{"formula": "Sr₆MnIn(BO₃)₆", "sg": "P-1", "xc": "r2SCAN+U", "root-mean-square displacement of strontium atoms along a at 298 K [Å]": 0.083, "RMS atomic displacement (Sr, b axis, 298 K) [Å]": 0.083, "rms displacement of Sr along c at 298 K [Å]": 0.084, "root-mean-square displacement of manganese atoms along a at 298 K [Å]": 0.067, "RMS atomic displacement (Mn, b axis, 298 K) [Å]": 0.066, "rms displacement of Mn along c at 298 K [Å]": 0.073}
{"formula": "BaAg₂O₄", "sg": "I4₁/a", "xc": "r2SCAN", "remark": "without LO-TO splitting", "ω_max(Γ) [cm^-1]": 594}
{"formula": "RbSmO2", "sg": "R-3m", "case": "holes", "xc": "r2SCAN with spin–orbit coupling", "absolute Seebeck coefficient S(T = 600 K) at doping level N = 1e+18 cm⁻³ [μV/K]": 876, "absolute Seebeck coefficient S(T = 600 K) at doping level N = 1e+19 cm⁻³ [μV/K]": 678, "absolute Seebeck coefficient S(T = 600 K) at doping level N = 1e+20 cm⁻³ [μV/K]": 480, "absolute Seebeck coefficient S(T = 600 K) at doping level N = 1e+21 cm⁻³ [μV/K]": 284}
{"formula": "gamma-Ni₂Zn₁₁", "xc": "r2SCAN", "electron–phonon coupling constant λ": 0.14, "relative contribution of the three lowest phonon branches to λ [%]": 20, "superconducting critical temperature Tc [K]": 0.00, "Tc (anisotropic) [K]": 0.00, "γ (with electron-phonon mass enhancement) [mJ/(K² mol of formula units)]": 3.2, "DOS at EF summed over both spin channels [per eV per atom]": 0.09}
{"formula": "BiInS2", "sg": "C2/m", "case": "holes", "xc": "r2SCAN with spin–orbit coupling", "remark": "The undoped crystal's own electrons and holes change the coefficient by 10 μV/K or more up to 10²⁰ per cm³ at 300 K, up to 10²⁰ at 600 K and up to 10²⁰ at 900 K, and the second set's often at heavier doping and lower temperature too. Those values hang on the overlap, and on giving electrons and holes the same relaxation time. r2SCAN can close a real gap. HSE06 gives these bands no gap", "absolute Seebeck coefficient S(T = 600 K) at doping level N = 1e+18 cm⁻³ [μV/K]": 20, "absolute Seebeck coefficient S(T = 600 K) at doping level N = 1e+19 cm⁻³ [μV/K]": 21, "absolute Seebeck coefficient S(T = 600 K) at doping level N = 1e+20 cm⁻³ [μV/K]": 27, "absolute Seebeck coefficient S(T = 600 K) at doping level N = 1e+21 cm⁻³ [μV/K]": 15}
{"formula": "Pd₄Au₃In", "sg": "I4/mmm", "xc": "r2SCAN", "maximum phonon energy [meV]": 23}
{"formula": "RbH₂PO₄·H₂O", "sg": "P2₁/c", "case": "CB electrons", "xc": "r2SCAN with spin–orbit coupling", "absolute Seebeck coefficient S(T = 900 K) at doping level N = 1e+18 cm⁻³ [μV/K]": -549, "absolute Seebeck coefficient S(T = 900 K) at doping level N = 1e+19 cm⁻³ [μV/K]": -352, "absolute Seebeck coefficient S(T = 900 K) at doping level N = 1e+20 cm⁻³ [μV/K]": -168}
{"formula": "Ba5P4", "sg": "Cmce", "case": "electrons", "xc": "r2SCAN with spin–orbit coupling", "remark": "The undoped crystal's own electrons and holes change the coefficient by 10 μV/K or more up to 10¹⁸ per cm³ at 900 K, and the second set's often at heavier doping and lower temperature too. Those values hang on the gap, and on giving electrons and holes the same relaxation time. r2SCAN usually makes a gap too narrow. HSE06 gives these bands a gap of 1.52 eV", "absolute Seebeck coefficient S(T = 600 K) at doping level N = 1e+18 cm⁻³ [μV/K]": -776, "absolute Seebeck coefficient S(T = 600 K) at doping level N = 1e+19 cm⁻³ [μV/K]": -578, "absolute Seebeck coefficient S(T = 600 K) at doping level N = 1e+20 cm⁻³ [μV/K]": -379, "absolute Seebeck coefficient S(T = 600 K) at doping level N = 1e+21 cm⁻³ [μV/K]": -178}